2H-AuAlO2 [P63/mmc]
functional: DFT-HSE06
calculated E_gap: 1.8 eV